DFT results

compound  system  functional  remark  result
phenol adsorbed on amorphous Al2O3 with 7.2 OH per nm²  molecular adsorbate, areal density 0.90 nm⁻²  r2SCAN+rVV10  one small patch, and a learned potential made the glass; the surface is metastable, as it has a lower form  minimum H···O distance of the O–H···O hydrogen bonds donated by the adsorbate 1.68 angstrom; maximum adsorption-induced O–H bond length change 0.039 angstrom
Zn(acac)2 adsorbed on α-cristobalite SiO2(101) with 4.9 single silanols per nm²  molecular adsorbate, areal density 0.61 nm⁻²  r2SCAN+rVV10  -  shortest O-H···O hydrogen bond length, from surface H to acceptor O 1.65 angstrom; maximum adsorption-induced C–O bond length change 0.022 angstrom; maximum adsorption-induced Zn–O bond length change 0.017 angstrom; largest change in C-C bond length on adsorption -0.011 angstrom
H2O adsorbed on β-Si3N4(10-10) with 4.5 NH2 and 4.5 NH per nm²  coverage 0.76 per nm², intact  r2SCAN+rVV10  -  minimum H-bond length, adsorbate O-H···N (H···acceptor distance) 1.84 angstrom; maximum adsorption-induced O–H bond length change 0.029 angstrom